Calculated properties

Q: What does a mean-field microkinetic model on rev-vdW-DF2 (worse than guessing on published processes) give for Ni2Al3 grown by thermal ALD on Al-terminated Ni2Al3(10-11) with the pulse sequence Ni(iPr-amd)2 → Al(CH3)3 → H2 (doses: 10 Pa for 2 s then 100 Pa for 10 s then 100 Pa for 10 s, with 5 s purges, iPr-amd: N,N'-diisopropylacetamidinate) (remark: this model missed its lab check; the precursor already loosens a ligand as it lands; the model has no sink for the precursor's carbon, so any that stays limits growth; saturation is unsure, as dense layers rebuild the surface; no growth of Ni2Al3, with solid AlN favoured; that may be false, as this functional puts deposition too far uphill)?
A: The net Al GPC at 100 °C is 0.00 atoms/nm² and the net Ni GPC at 100 °C is 0.00 atoms/nm².